monoclinic PbMoO₄ (#15), neutral vacant Mo site (VMo), supercell of 24 atoms by PBEsol -> mean outward shift of the defect site's first shell of neighbours 0.866 Å, largest shift of a host atom 1.007 Å
tetragonal SrPd₂As₂ (#139), neutral vacant As site (VAs), supercell of 25 atoms by PBE -> mean outward shift of the defect site's first shell of neighbours 0.356 Å, largest shift of a host atom 0.494 Å
VSiC2 (P63mc), neutral Si-on-C antisite (next to 3 Si and 1 V), 32-atom cell by PBEsol -> mean outward shift of the defect site's first shell of neighbours 0.307 Å, largest shift of a host atom 0.904 Å
orthorhombic tridymite (SiO₂) (#20), neutral vacant O site (VO) (site 1 of 3), supercell of 36 atoms by PBEsol -> mean outward shift of the defect site's first shell of neighbours -0.313 Å, largest shift of a host atom 0.854 Å
trigonal Cd₂AsBr (#156), neutral vacant Br site (VBr), supercell of 36 atoms by PBEsol -> mean outward shift of the defect site's first shell of neighbours 0.194 Å, largest shift of a host atom 0.277 Å
rhombohedral Ta₃CN₂ (#155), neutral vacant N site (VN), supercell of 24 atoms by r²SCAN -> mean outward shift of the defect site's first shell of neighbours 0.024 Å, largest shift of a host atom 0.031 Å
MgZn3O4 (Pm-3m), neutral O vacancy (next to 6 Zn), 32-atom cell by r²SCAN -> mean outward shift of the defect site's first shell of neighbours -0.078 Å, largest shift of a host atom 0.078 Å
tetragonal FePtNi₆ (#123), neutral Ni antisite on the Pt site (NiPt), supercell of 32 atoms by PBE -> mean outward shift of the defect site's first shell of neighbours -0.045 Å, largest shift of a host atom 0.048 Å
orthorhombic ZnAg₃ (#65), neutral Zn antisite on the Ag site (ZnAg) (next to 10 Ag and 2 Zn), supercell of 32 atoms by PBE -> mean outward shift of the defect site's first shell of neighbours -0.022 Å, largest shift of a host atom 0.038 Å
cubic Li₂AuCd (#225), neutral Cd antisite on the Au site (CdAu), supercell of 32 atoms by r²SCAN -> mean outward shift of the defect site's first shell of neighbours 0.067 Å, largest shift of a host atom 0.067 Å
tetragonal Ti₂CN (#123), neutral vacant Ti site (VTi) (next to 4 C and 2 N), biaxially strained by +1% in the (001) plane, cell of 32 atoms by PBEsol -> mean outward shift of the defect site's first shell of neighbours 0.056 Å, largest shift of a host atom 0.071 Å
BN (P-6m2), neutral B vacancy (site 1 of 2), 36-atom cell by rev-vdW-DF2 -> mean outward shift of the defect site's first shell of neighbours 0.108 Å, largest shift of a host atom 0.108 Å
CaF2-type NiSi₂, neutral vacant Ni site (VNi), supercell of 24 atoms by PBEsol -> mean outward shift of the defect site's first shell of neighbours -0.086 Å, largest shift of a host atom 0.119 Å
L12 MnNi₃, neutral vacant Mn site (VMn), supercell of 32 atoms by PBE -> mean outward shift of the defect site's first shell of neighbours -0.042 Å, largest shift of a host atom 0.042 Å
orthorhombic ordered ZnS₀.₇₅Se₀.₂₅ (#38), neutral vacant Zn site (VZn) (next to 2 S and 2 Se), supercell of 48 atoms by r²SCAN -> mean outward shift of the defect site's first shell of neighbours -0.129 Å, largest shift of a host atom 0.220 Å
orthorhombic ordered W₀.₂Mo₀.₈C (#38), neutral vacant C site (VC) (site 1 of 3), supercell of 30 atoms by PBEsol -> mean outward shift of the defect site's first shell of neighbours 0.017 Å, largest shift of a host atom 0.039 Å
hexagonal TaSnS₂ (#194), neutral vacant Ta site (VTa), supercell of 32 atoms by r²SCAN -> mean outward shift of the defect site's first shell of neighbours -0.004 Å, largest shift of a host atom 0.118 Å
trigonal ordered In₀.₅Al₀.₅P (#156), neutral vacant In site (VIn) (site 1 of 2), supercell of 32 atoms by PBE -> mean outward shift of the defect site's first shell of neighbours -0.185 Å, largest shift of a host atom 0.291 Å
cubic Si₄GeC₃ (#215), neutral Si antisite on the Ge site (SiGe), supercell of 32 atoms by PBE -> mean outward shift of the defect site's first shell of neighbours -0.024 Å, largest shift of a host atom 0.024 Å
PtSSe (P21/m), neutral S vacancy, 24-atom cell by PBE+D3(BJ) -> mean outward shift of the defect site's first shell of neighbours -0.008 Å, largest shift of a host atom 0.082 Å
Heusler Co₂MnGa, neutral Ga antisite on the Co site (GaCo), supercell of 32 atoms by PBEsol -> mean outward shift of the defect site's first shell of neighbours 0.059 Å, largest shift of a host atom 0.082 Å
Cd3ZnS3Se (R3m), neutral Se-on-S antisite, 32-atom cell by r²SCAN -> mean outward shift of the defect site's first shell of neighbours 0.087 Å, largest shift of a host atom 0.100 Å
orthorhombic Pb₃Se₂Te (#71), neutral vacant Pb site (VPb) (site 2 of 2), supercell of 30 atoms by r²SCAN -> mean outward shift of the defect site's first shell of neighbours 0.031 Å, largest shift of a host atom 0.180 Å
orthorhombic ordered In₀.₂₅Ga₀.₅Al₀.₂₅Sb (#25), neutral vacant Sb site (VSb) (next to 2 Al and 2 Ga), supercell of 32 atoms by PBEsol -> mean outward shift of the defect site's first shell of neighbours -0.434 Å, largest shift of a host atom 0.521 Å
InAlSb2 (P-4m2), neutral Sb vacancy, 32-atom cell by r²SCAN -> mean outward shift of the defect site's first shell of neighbours -0.139 Å, largest shift of a host atom 0.695 Å
triclinic ordered Ga₀.₂Al₀.₈ (#2), neutral vacant Ga site (VGa), supercell of 35 atoms by PBEsol -> mean outward shift of the defect site's first shell of neighbours -0.064 Å, largest shift of a host atom 0.141 Å
tetragonal CaCo₂P₂ (#139), neutral vacant Ca site (VCa), supercell of 25 atoms by PBE -> mean outward shift of the defect site's first shell of neighbours -0.006 Å, largest shift of a host atom 0.024 Å
TiNb3C2N2 (P-6m2), neutral C vacancy, 32-atom cell by PBE -> mean outward shift of the defect site's first shell of neighbours 0.034 Å, largest shift of a host atom 0.084 Å
tetragonal Hf₂CN (#123), neutral vacant Hf site (VHf) (next to 4 C and 2 N), supercell of 32 atoms by PBE -> mean outward shift of the defect site's first shell of neighbours 0.081 Å, largest shift of a host atom 0.100 Å
triclinic Si₅C₃ (#1), neutral vacant C site (VC) (site 3 of 3), supercell of 32 atoms by r²SCAN -> mean outward shift of the defect site's first shell of neighbours -0.225 Å, largest shift of a host atom 1.452 Å
monoclinic Ga₂NAs (#8), neutral vacant As site (VAs) (site 1 of 4), supercell of 32 atoms by r²SCAN -> mean outward shift of the defect site's first shell of neighbours -0.306 Å, largest shift of a host atom 0.494 Å
rhombohedral Zr₃NbC₄ (#166), neutral vacant Nb site (VNb), supercell of 32 atoms by PBE -> mean outward shift of the defect site's first shell of neighbours 0.087 Å, largest shift of a host atom 0.092 Å